According to RPBE on r2SCAN geometries, vacancy-mediated migration of W in hexagonal titanium [P63/mmc] (on Ti's site, paired with a vacancy of Ti) (remark: not checked against measurements) has a solute-vacancy binding energy (positive if they attract) of 0.11 eV.

At the harmonic transition-state theory on rev-vdW-DF2 level, the CH3C* → CH2C* + H* step on the Si-terminated RhSi(011) slab (MnP prototype, axes b < a < c) (remark: this method missed its lab check on barriers) shows a log10 of the forward rate constant in s⁻¹ (200 °C) of 7.6, a log10 of the forward rate constant in s⁻¹ (300 °C) of 8.5, a log10 of the forward rate constant in s⁻¹ (400 °C) of 9.1 and a log10 of the backward rate constant in s⁻¹ (300 °C, per site at unit coverages) of 7.9.

At the r2SCAN+rVV10 level, the reaction Hacac → C5H7O2* + H* (by C-H scission; Hacac = acetylacetone (enol)) on clean (0001) facet of Co (0.84 nm² cell) shows a Bader charge of the reacting C atom at the transition state of -0.13 e and a Bader charge of the reacting H atom at the transition state of -0.12 e.

At the scalar-relativistic r2SCAN level, a two-atom system of uncharged Ti and Y in free space (lowest electronic state found) shows an energy of the next electron configuration found above the lowest (1.4 Å apart) of 0.17 eV, an energy of the next electron configuration found above the lowest (1.5 Å apart) of 0.04 eV, an energy of the next electron configuration found above the lowest (1.6 Å apart) of 0.23 eV, an energy of the next electron configuration found above the lowest (1.8 Å apart) of 0.16 eV and an energy of the next electron configuration found above the lowest (2.2 Å apart) of 0.05 eV.

According to r2SCAN+rVV10, the etch step (*Si)Si(OH)3 → *Si(OH) + Si(OH)2(g) (Si(OH)2 leaving) on H-covered Si(111) with one adatom bound to each topmost Si (1.15 nm² cell) (remark: this method missed its lab check on desorption) has a reaction energy (to the separated products) of 2.30 eV.

At the rev-vdW-DF2 level, an adsorbed (CH3)3CN layer on Mo–N-terminated β-phase Mo2N(001) (1.62 nm² cell) shows a work function (0.6 per nm²) of 3.84 eV, a mean Bader charge per adsorbate (0.6 per nm²) of -0.93 e, a work function (1.2 per nm²) of 3.61 eV, a mean Bader charge per adsorbate (1.2 per nm²) of -0.93 e, a work function (1.9 per nm²) of 3.45 eV and a mean Bader charge per adsorbate (1.9 per nm²) of -0.93 e.

At the r²SCAN level, cleavage on the (111) plane of cubic purple plague [Fm-3m] (fluorite-type structure, cut between atomic planes 1.73 Å apart, with Al outermost on both sides) shows a rigid separation energy (at a rigid opening of 1.05 Å) of 1.475 J/m², a rigid separation energy (at a rigid opening of 1.4 Å) of 1.860 J/m², a rigid separation energy (at a rigid opening of 1.9 Å) of 2.189 J/m², a rigid separation energy (at a rigid opening of 2.6 Å) of 2.398 J/m², a rigid separation energy (at a rigid opening of 3.6 Å) of 2.496 J/m² and a rigid separation energy (rigidly separated, far apart) of 2.525 J/m².

According to r²SCAN, an O atom (bonded to 2 In and 1 Ga; 3.31 Å from the defect) at interstitial H (charge -1; as a hydroxyl; nearest metals Zn at 2.4 Å, Zn at 2.5 Å, In at 2.6 Å, In at 2.6 Å and In at 2.7 Å) in amorphous indium gallium zinc oxide with an atomic ratio of In:Ga:Zn = 2:1:3 (remark: not checked against measurements; a learned potential made the glass; metals trap two of the electrons, and in HSE06 such forms are almost never as stable as charge +1; includes a lasting rearrangement of the glass; without the cell's charged background, about 0.2 eV higher per unit of positive charge; with the core hole its sign may differ) has an initial-state O 1s binding-energy shift (relative to its element's mean in the defect-free film) of -0.03 eV and an initial-state O 1s binding-energy shift (relative to the same atom without the defect) of -0.16 eV.